{"formula": "a-Ga6As15S79", "xc": "r²SCAN+D3", "remark": "a learned potential made the glass", "formation energy [eV/atom]": -0.0646}
{"formula": "amorphous Hf71Ti29 oxide", "xc": "r²SCAN+rVV10", "remark": "a learned potential made the glass", "density [g/cm³]": 7.995, "Young's modulus [GPa]": 139, "mean coordination of the cations": 6.23, "mean bond length [Å]": 2.062, "formation energy [eV/atom]": -3.61}
{"formula": "amorphous 53.8Ta2O5·46.2ZrO2", "xc": "r²SCAN with HSE06's shift", "remark": "a learned potential made the glass", "theoretical Tauc gap [eV]": 4.73, "refractive index at 633 nm": 2.144}
{"formula": "a-(ZnO)0.718(In2O3)0.282", "xc": "r²SCAN+rVV10", "remark": "a learned potential made the glass", "density [g/cm³]": 6.233, "Young's modulus [GPa]": 98.7, "mean coordination of the cations": 4.78, "mean bond length [Å]": 2.074, "formation energy [eV/atom]": -1.64}
{"formula": "amorphous 25In2O3·42.5SnO2·32.5SiO2", "xc": "r²SCAN+rVV10", "remark": "a learned potential made the glass", "density [g/cm³]": 5.627, "Young's modulus [GPa]": 105, "mean coordination of the cations": 5.26, "mean bond length [Å]": 2.014, "formation energy [eV/atom]": -2.07}
{"formula": "amorphous 72.2ZnO·16.7SiO2·7.2Al2O3·3.9Ga2O3", "xc": "r²SCAN+rVV10", "remark": "a learned potential made the glass", "density [g/cm³]": 4.499, "Young's modulus [GPa]": 88.0, "mean coordination of the cations": 4.17, "mean bond length [Å]": 1.899, "formation energy [eV/atom]": -2.11}
{"formula": "amorphous In37Sn30Zn25Al8 oxide", "xc": "r²SCAN+rVV10", "remark": "a learned potential made the glass", "density [g/cm³]": 6.313, "Young's modulus [GPa]": 111, "mean coordination of the cations": 5.33, "mean bond length [Å]": 2.069, "formation energy [eV/atom]": -1.84}
{"formula": "amorphous In72Ge28 oxide", "xc": "r²SCAN with HSE06's shift", "remark": "a learned potential made the glass", "refractive index at 633 nm": 2.022}
{"formula": "a-Ge13As27Se52S8", "xc": "r²SCAN+rVV10", "remark": "a learned potential made the glass", "density [g/cm³]": 4.126, "Young's modulus [GPa]": 15.8, "mean coordination": 2.53, "mean bond length [Å]": 2.392, "formation energy [eV/atom]": -0.111}
{"formula": "amorphous 29.5In2O3·22Ga2O3·28.8ZnO·19.7SnO2", "xc": "r²SCAN+rVV10", "remark": "a learned potential made the glass", "density [g/cm³]": 6.262, "Young's modulus [GPa]": 108, "mean coordination of the cations": 5.16, "mean bond length [Å]": 2.050, "formation energy [eV/atom]": -1.82}
{"formula": "glassy Si38.3Mg3.8O13.3N44.6", "xc": "r²SCAN with HSE06's shift", "remark": "a learned potential made the glass", "theoretical Tauc gap [eV]": 4.87, "refractive index at 633 nm": 1.924}
{"formula": "amorphous In88Hf12 oxide", "xc": "DFT-r2SCAN", "remark": "a learned potential made the glass", "static dielectric constant": 17.4}
{"formula": "amorphous 43.3Ta2O5·50.7BaO·6Al2O3", "xc": "r²SCAN+rVV10", "remark": "a learned potential made the glass", "density [g/cm³]": 6.739, "Young's modulus [GPa]": 66.2, "mean coordination of the cations": 6.35, "mean bond length [Å]": 2.323, "formation energy [eV/atom]": -3.20}
{"formula": "amorphous Sb33Ge11Te31S25", "xc": "DFT-r2SCAN", "remark": "a learned potential made the glass", "static dielectric constant": 33.3}
{"formula": "amorphous 55HfO2·34ZrO2·11SrO", "xc": "DFT-r2SCAN", "remark": "a learned potential made the glass", "static dielectric constant": 21.5}
{"formula": "amorphous 51HfO2·40BaO·9TiO2", "xc": "r²SCAN with HSE06's shift", "remark": "a learned potential made the glass", "theoretical Tauc gap [eV]": 4.88, "refractive index at 633 nm": 1.942}